amorphous Si3N4 with NH2 and NH surface densities of 4.3 and 4.3 nm⁻², respectively, O atom (in a molecule with no bond to the surface; bonded to H and C; accepting an H bond from N, donating an H bond to N) of intact adsorbed acetic acid, coverage 0.86 per nm² / r²SCAN+rVV10 (remark: one small patch, and a learned potential made the glass; the surface is metastable, as it has a lower form) / bond length O-H 1.05 Å / bond length O-C 1.32 Å / hydrogen-bond length from H to its acceptor (accepted from N) 2.23 Å / hydrogen-bond length from H to its acceptor (donated to N) 1.56 Å / height above the adsorbate-free surface's top heavy atom 0.0 Å
TMS-silylated amorphous SiO2 with 2.1 O-SiMe3 and 2.1 OH per nm², surface O atom (bonded to H and Si, and to Hf of the adsorbate; donating an H bond to O; 3.8 Å below the adsorbate-free surface's top heavy atom) beside reacted Hf(OMe)4 (turned into C4H13HfO4 (with H from the slab, on O)), coverage 0.69 per nm² / r²SCAN+rVV10 (remark: one small patch, and a learned potential made the glass; the surface is metastable, as it has a lower form; other products may be lower) / bond length O-H 0.97 Å / bond length O-Si 1.65 Å / bond length O-Hf (to the adsorbate) 2.43 Å / hydrogen-bond length from H to its acceptor (donated to O) 2.07 Å